Simulation summary

r²SCAN+U+rVV10 gives Be2I6Mn (C2/m, monoclinic) a volume of 32.0 Å³/atom.

r2SCAN gives Re2GaAlGe2 (P4/nmm) a calculated density of 11.84 g/cm3, a decomposition energy (negative if stable) of 38 meV atom⁻¹ and a cohesion energy of 5.02 eV per atom.